First-principles data

Crystal	Space group	System	Method	Remark	Result
TaWS2Se2	C2/m, monoclinic	-	MS2	-	density of states within about 0.2 eV of the Fermi level 0.489 states/eV per atom
MnFeCo2Ni4	C2/m	-3.6% uniaxial strain along [001]	DFT (PBE)	-	density of states within about 0.2 eV of the Fermi level 1.007 states/eV per atom; spin polarisation near the Fermi level -9.71 %; largest spin moment on one atom 2.782 μB
Co3NiSi4	R3, rhombohedral	in the unit cell of Co3PdSi4	DFT-LDA	-	density of states within about 0.2 eV of the Fermi level 0.404 states/eV per atom
B2 RuAl	Pm-3m, cubic	uniaxial [001] strain of -3%	DFT (PBEsol)	-	density of states within about 0.2 eV of the Fermi level 0.748 states/eV per atom; mean Fermi velocity 5.794 10⁵ m/s; energy relative to the unstrained cell 9.675 meV/atom; uniaxial stress, positive in tension -7.892 GPa
SnCdSe2	P4/mmm, tetragonal	uniaxial [001] strain of +2.4%	DFT (PBE)	doubtful: the differences between the cells may be largely numerical noise or rounding	density of states within about 0.2 eV of the Fermi level 0.207 states/eV per atom
Pd2Si	P-62m	-	DFT-LDA	-	density of states within about 0.2 eV of the Fermi level 0.199 states/eV per atom
FeCo3PdNi3	P-4m2	+2.4% uniaxial strain along [001]	PW91	-	density of states within about 0.2 eV of the Fermi level 1.127 states/eV per atom; spin polarisation near the Fermi level -69.75 %; largest spin moment on one atom 2.629 μB
TiNbMo2	Imm2, orthorhombic	-	DFT (PBEsol)	-	density of states within about 0.2 eV of the Fermi level 0.843 states/eV per atom
Ba2TiVO6	P4/mmm, tetragonal	-	r2SCAN meta-GGA	-	density of states within about 0.2 eV of the Fermi level 0.187 states/eV per atom; spin polarisation near the Fermi level 99.95 %; largest spin moment on one atom 1.031 μB
TaMoN	P3m1, trigonal	-	DFT (PBEsol)	-	density of states within about 0.2 eV of the Fermi level 0.611 states/eV per atom; mean Fermi velocity 5.592 10⁵ m/s; Drude plasma energy (mean over directions) 6.676 eV; Drude plasma energy (in the basal plane) 6.375 eV; Drude plasma energy (along c) 7.241 eV; resistivity times mean free path, ρλ (mean over directions) 6.773 10⁻¹⁶ Ω m²
GaAlNP	Pmm2	-1% biaxial strain in the (001) plane	DFT-LDA	doubtful	density of states within about 0.2 eV of the Fermi level 0.060 states/eV per atom
Na2TiCrO6	P4/mmm	-	DFT (PBEsol)	-	density of states within about 0.2 eV of the Fermi level 0.270 states/eV per atom
Mo2Co3Ni3	P4mm, tetragonal	-	SCAN	-	density of states within about 0.2 eV of the Fermi level 1.119 states/eV per atom
CdI2-type TiTe2	-	-	LDA+SOC	-	density of states within about 0.2 eV of the Fermi level 0.506 states/eV per atom; mean Fermi velocity 4.314 10⁵ m/s
hcp Cu	P63/mmc	-	DFT (PBE)	-	density of states within about 0.2 eV of the Fermi level 0.332 states/eV per atom
ZrSnTe4	P-3m1, trigonal	-	r2SCAN meta-GGA	-	density of states within about 0.2 eV of the Fermi level 0.235 states/eV per atom